DFT results

According to LDA, UGa (Cmmm) (initial space group Cmcm) (remark: doubtful) has a formation energy of 0.1 eV per atom.
At the PET-OMat-S (machine-learned potential) level, InBiSe2 (P4/mmm) shows a formation energy of -0.3 eV per atom.
According to r2SCAN, MgPb₂ZnSe₄ (I4̄) has a hole mass (harmonic mean over directions) of 0.683 m_e.
At the rVV10 level, C₁₄H₈N₂ (P2₁) (pressure: 3 GPa) (remark: doubtful: two programs disagree under rVV10) shows a hole mass (harmonic mean over directions) of 1.820 m_e.
At the PBEsol level, TaPt3 (Pm-3m) (-2% biaxial strain in the (110) plane) shows a density of states within about 0.2 eV of the Fermi level of 1.093 states/eV per atom, a mean Fermi velocity of 2.652 10⁵ m/s, an energy relative to the unstrained cell of 11.50 meV/atom and a mean in-plane stress, positive in tension of -5.295 GPa.
According to evGW0@r2SCAN, K₂Pt₄SeS₅ (Cm) has a calculated smallest direct gap of 2.231 eV.
According to LAK, SrPdAs (P6̄m2) (remark: doubtful: the average over energy may be far from the value at the Fermi level itself, and can even change the other way) has a density of states within about 0.2 eV of the Fermi level of 0.479 states/eV per atom.
According to revTPSS, WSi (P213) has a volume of 14 Å³ per atom.